Interstitial P in InAl7N8 in Cm (an ordered alloy) was studied in HSE06 (remark: a lower state may be missing; the guest may have taken a host atom's site; an unsure finite-size correction; the host's gap may be too narrow; this method missed its lab check), where its transition level (5+/3+) above E_v equals 1.30 eV and its transition level (5+/3+) below E_c equals 3.25 eV.
Within optB88-vdW//rev-vdW-DF2, the reaction Co(iPr-amd)2* → Co(CH3CH(CH2)NC(CH3)NCH(CH3)CH3)(iPr-amd)* + H* on Al/Co-terminated CoAl(110) (iPr-amd: N,N'-diisopropylacetamidinate) (remark: this method puts whole depositions too far uphill; the program warned about an electronic state) is found to have a reaction energy with each species adsorbed separately of -0.88 eV.